Computed values

## Co2PdFe4 in I4mm
DFT-r2SCAN results
remark: doubtful: it includes the strain energy of another functional's geometry
formation energy: -0.10 eV atom⁻¹

## Ba2MnB2O6 in C2/m, spins alternating (110) planes
DFT-HSE06 results
remark: doubtful: it includes the strain energy of another functional's geometry
E − E_FM (FM-initialized reference): -3.89 meV per Mn atom

## ZnAsP in I212121
mBEEF results
harmonic mean of the directional hole effective masses: 0.260 mₑ

## TlNiAlF6 in P312
DFT-PBEsol results
bulk modulus: 46 GPa